{"compound": "uncovered TiN(100) vs. amorphous Si3N4 functionalized with NH2 at 4.3/nm² and NH at 4.3/nm²", "system": "initial uptake of (2,4-dimethylpentadienyl)(ethylcyclopentadienyl)ruthenium after the inhibitor acetylacetone (enol) (100 Pa; a layer with a one-molecule gap in each cell wherever it stays), precursor partial pressure 10 Pa", "method": "transition-state theory on r²SCAN+rVV10 (no better than guessing on published processes)", "remark": "this method missed its lab check on sticking probabilities; first steps on ideal surfaces, not a film's selectivity; one patch of a glass that a learned potential made; the slab has a lower form; this approach missed its lab check on selectivity; uptake on Si3N4 may be too low; uptake on TiN(100) may be too low", "decimal log of the ratio of uptake rates on TiN(100) and on Si3N4 at 250 °C": -33.3, "decimal log of the ratio of uptake rates on TiN(100) and on Si3N4 at 350 °C": -29.0}